DFT results

tetragonal Bi2 O2 S1 (I4/mmm, no. 139)
functional: GW (G₀W₀@r²SCAN)
calculated bandgap energy: 1.58 eV

triclinic Ag2 Ba1 Se6 Te2 (P-1, no. 2)
functional: r²SCAN+rVV10
Ag 4d electron count per atom (filled states): 9.8
VBM-referenced center of mass of the occupied Ag 4d partial DOS: -3.66 eV
Ba 5p electron count per atom (filled states): 6.0
VBM-referenced center of mass of the occupied Ba 5p partial DOS: -12.85 eV
Te 5s electron count per atom (filled states): 1.9
VBM-referenced center of mass of the occupied Te 5s partial DOS: -11.79 eV